{"compound": "tetragonal Ba2NdCu3O6", "space_group": "P4/mmm, No. 123", "method": "DFT (r2SCAN)", "shortest Cu–O distance [Å]": 1.80, "shortest Nd–O distance [Å]": 2.48, "shortest Ba–O distance [Å]": 2.79}
{"compound": "rhombohedral Ti5CN4", "space_group": "R-3m, No. 166", "method": "DFT (r2SCAN)", "mean force-constant self-term for Ti [N/m]": 213, "mean force-constant self-term for C [N/m]": 282, "mean force-constant self-term for N [N/m]": 231}
{"compound": "tetragonal MgGa2GeN4", "space_group": "I-42m, No. 121", "system": "n-type conduction", "method": "HSE06 + spin-orbit coupling", "thermopower at 900 K for a doping level of 1e+18 cm⁻³ [uV/K]": -445, "thermopower at 900 K for a doping level of 1e+19 cm⁻³ [uV/K]": -252, "thermopower at 900 K for a doping level of 1e+20 cm⁻³ [uV/K]": -95}
{"compound": "monoclinic VOF3 (vanadyl trifluoride)", "space_group": "P21/c, No. 14", "system": "at 300 K", "method": "r2SCAN+rVV10", "lattice thermal conductivity (kL) [W/(m K)]": 2.3, "lattice thermal conductivity κ_pure of isotopically pure material [W/(m K)]": 2.3, "lattice contribution to the thermal conductivity with 100 nm grains [W/(m K)]": 2.1, "thermal diffusivity due to phonons [mm²/s]": 0.87, "isochoric volumetric heat capacity [MJ/(m³ K)]": 2.66, "heat-capacity-weighted mean anharmonic linewidth relative to frequency (%)": 3.2}
{"compound": "monoclinic La2Ti2O5Se2", "space_group": "C2/m, No. 12", "method": "HSE06 + spin-orbit coupling", "undoped Seebeck coefficient at 900 K in the density-of-states scattering model [uV/K]": 596}
{"compound": "monoclinic Li2CrF6", "space_group": "P21/c, No. 14", "system": "at 300 K", "method": "r2SCAN+U", "lattice thermal conductivity (kL) [W/(m K)]": 2.7, "lattice thermal conductivity κ_pure of isotopically pure material [W/(m K)]": 2.7, "lattice contribution to the thermal conductivity with 100 nm grains [W/(m K)]": 2.5, "thermal diffusivity due to phonons [mm²/s]": 0.84, "isochoric volumetric heat capacity [MJ/(m³ K)]": 3.25, "heat-capacity-weighted mean anharmonic linewidth relative to frequency (%)": 6.2}
{"compound": "tetragonal Zr5Ni4Al", "space_group": "P4/m, No. 83", "method": "DFT (r2SCAN)", "per-axis rms displacement of Zr atoms from equilibrium at 0 K [Å]": 0.039, "per-axis rms displacement of Ni atoms from equilibrium at 0 K [Å]": 0.046, "per-axis rms displacement of Al atoms from equilibrium at 0 K [Å]": 0.052}
{"compound": "rhombohedral RhTe6Br3", "space_group": "R-3c, No. 167", "method": "r2SCAN+rVV10", "mean force-constant self-term for Rh [N/m]": 219, "mean force-constant self-term for Te [N/m]": 117, "mean force-constant self-term for Br [N/m]": 40}
{"compound": "Cu3POSe3", "space_group": "Cm", "method": "r2SCAN + spin-orbit coupling", "remark": "The undoped crystal's own electrons and holes change the coefficient by 10 μV/K or more up to 10¹⁸ per cm³ at 600 K and up to 10¹⁹ at 900 K, and the second set's often at heavier doping and lower temperature too. Those values, of which some even have their sign reversed, hang on the gap, and on giving electrons and holes the same relaxation time. r2SCAN usually makes a gap too narrow. HSE06 gives these bands a gap of 1.28 eV", "undoped Seebeck coefficient along the third-best conducting direction at room temperature [uV/K]": -161, "undoped Seebeck coefficient along the third-best conducting direction at 600 K [uV/K]": 9, "undoped Seebeck coefficient along the third-best conducting direction at 900 K [uV/K]": 61}
{"compound": "rhombohedral Ca4RhO6", "space_group": "R-3c, No. 167", "system": "at 600 K", "method": "DFT (r2SCAN)", "cubic force at classical thermal amplitudes (% of harmonic)": 20, "four-phonon scattering as a percentage of all scattering of heat-carrying phonons": 15, "coherence contribution to lattice thermal conductivity in percent": 27}
{"compound": "trigonal Sc2WO6", "space_group": "P321, No. 150", "system": "n-type conduction", "method": "HSE06 + spin-orbit coupling", "thermopower at room temperature for a doping level of 1e+18 cm⁻³ [uV/K]": -587, "thermopower at room temperature for a doping level of 1e+19 cm⁻³ [uV/K]": -389, "thermopower at room temperature for a doping level of 1e+20 cm⁻³ [uV/K]": -195, "thermopower at room temperature for a doping level of 1e+21 cm⁻³ [uV/K]": -33}
{"compound": "triclinic SnN2F4", "space_group": "P-1, No. 2", "method": "r2SCAN+rVV10", "remark": "has imaginary modes", "phonon ω_min (imaginary modes negative) [cm⁻¹]": -17, "maximum phonon wavenumber [cm⁻¹]": 2413}